α-aluminium oxide in R-3c, No. 167, carbon–copper defect pair (C_O–Cu_i), defect charge -1, C1 point symmetry by PBEsol at r²SCAN's lattice -> average C–Al bond length over 3 bonds to the defect C 1.890 angstrom